DFT results

| crystal | case | functional | remark | thermodynamic threshold energy at 0 K [eV] |
|---|---|---|---|---|
| gas-phase ion-pair formation e⁻ + CaMe → Ca⁺ + CH3⁻ + e⁻ | - | CCSD(T)//ωB97X-D3(BJ) | not checked against measurements | 7.46 |
| gas-phase ion-pair formation e⁻ + Zn(CH2tBu)Cl → Zn(CH2tBu)⁺ + Cl⁻ + e⁻ | - | PBE0-D3(BJ)//ωB97X-D3(BJ) | not checked against measurements | 7.80 |
| gas-phase dissociative electron attachment e⁻ + InCpCl2 → InCpCl + Cl⁻ | - | B2GP-PLYP-D3(BJ)//ωB97X-D3(BJ) | not checked against measurements | 0.11 |
| dissociation of an isolated MoF3Cl2 molecule into MoF3Cl and Cl⁻ upon capture of a free electron | - | PBE0-D3(BJ)//ωB97X-D3(BJ) | not checked against measurements | -1.08 |
| gas-phase electron-impact dissociative ionization In(OAc)3 + e⁻ → OAc⁺ (rearranged) + In(OAc)2 + 2e⁻ | - | r²SCAN-D4//ωB97X-D3(BJ) | not checked against measurements | 11.80 |
| gas-phase dissociative electron attachment e⁻ + CuMe → Cu + CH3⁻ | - | B2GP-PLYP-D3(BJ)//ωB97X-D3(BJ) | not checked against measurements | 2.43 |
| gas-phase DEA pathway of MoF4(OH) with MoF4⁻ as the ionic fragment and OH as the neutral fragment | - | B2GP-PLYP-D3(BJ)//ωB97X-D3(BJ) | not checked against measurements | 1.00 |
| gas-phase dissociative ionization e⁻ + SiCl(NMe2) → Si(NMe2) + Cl⁺ + 2 e⁻ | - | CCSD(T)//ωB97X-D3(BJ) | not checked against measurements | 17.37 |
| the gas-phase dissociative ionization e⁻ + MoMeF5 → MoMeF4⁺ + F + 2 e⁻ | - | ωB97M-V//ωB97X-D3(BJ) | not checked against measurements; a ground state's spin is unsure | 12.50 |
| gas-phase dissociative ionization e⁻ + GeH3Ph → GeH3⁺ + Ph + 2 e⁻ | - | B2GP-PLYP-D3(BJ)//ωB97X-D3(BJ) | not checked against measurements | 11.71 |
| gas-phase dissociative ionization e⁻ + InCl2(dmae) → InCl(dmae)⁺ + Cl + 2 e⁻ | dmae: 2-dimethylaminoethoxo | PBE0-D3(BJ)//ωB97X-D3(BJ) | not checked against measurements | 10.49 |
| the gas-phase ion-pair formation e⁻ + HfF2(OH) → HfF2⁺ + OH⁻ + e⁻ | - | ωB97M-V//ωB97X-D3(BJ) | not checked against measurements | 11.50 |
| gas-phase dissociative electron attachment e⁻ + MoCp2Me2 → MoCpMe2⁻ + Cp | - | ωB97M-V//ωB97X-D3(BJ) | not checked against measurements; a ground state's spin is unsure | 2.77 |
| dissociative ionization of gas-phase GaClBr by electron impact to give GaBr⁺ + Cl + 2e⁻ | - | r²SCAN-D4//ωB97X-D3(BJ) | not checked against measurements | 11.84 |
| ionizing collision of an electron with a free (CF3)2CHOH molecule producing CF3CH(O)CF3 + H⁺ + 2e | parent molecule: hexafluoroisopropanol | CCSD(T)//ωB97X-D3(BJ) | - | 18.31 |
| gas-phase ion-pair formation e⁻ + HfMeCl2 → HfMeCl⁺ + Cl⁻ + e⁻ | - | ωB97M-V//ωB97X-D3(BJ) | not checked against measurements | 8.63 |
| gas-phase dissociative electron attachment e⁻ + SiH3(NHtBu) → SiH3⁻ + NHtBu | - | ωB97M-V//ωB97X-D3(BJ) | not checked against measurements | 2.70 |
| dissociative ionization of gas-phase MoCl2(OH) by electron impact to give MoCl(OH)⁺ + Cl + 2e⁻ | - | B2GP-PLYP-D3(BJ)//ωB97X-D3(BJ) | not checked against measurements | 11.98 |
| dissociation of an isolated AgCl(PH3) molecule into Ag(PH3) and Cl⁻ upon capture of a free electron | - | B2GP-PLYP-D3(BJ)//ωB97X-D3(BJ) | not checked against measurements | 0.79 |
| Br⁻ + CFBrI⁺ ion-pair channel of gas-phase CFBr2I under electron impact | - | ωB97M-V//ωB97X-D3(BJ) | not checked against measurements | 7.00 |
| gas-phase dissociative electron attachment e⁻ + Rh(MeCp) → Rh⁻ + MeCp | - | ωB97M-V//ωB97X-D3(BJ) | not checked against measurements; an atom's spin-orbit lowering may be too small | 2.19 |
| I⁻ + SiCl2Br⁺ ion-pair channel of gas-phase SiCl2BrI under electron impact | - | ωB97M-V//ωB97X-D3(BJ) | not checked against measurements | 7.78 |
| gas-phase dissociative electron attachment e⁻ + Ge(OMe) → Ge⁻ + OCH3 | - | PBE0-D3(BJ)//ωB97X-D3(BJ) | not checked against measurements | 2.23 |
| ionizing collision of an electron with a free TiF2Cl molecule producing TiFCl + F⁺ + 2e | - | PBE0-D3(BJ)//ωB97X-D3(BJ) | not checked against measurements | 23.55 |